- ordered InP0.5As0.5(11-20) slab in P3m1, No. 156, film 4.2 angstroms in thickness: GGA-PBEsol electron affinity χ 3.62 eV
- wurtzite CdTe in P63mc, (11-20) surface, 11.5 Å film: optB88-vdW electron affinity χ 4.10 eV; vs experimental value: CdTe (zinc blende, F-43m): electron affinity 4.28 eV (300 K)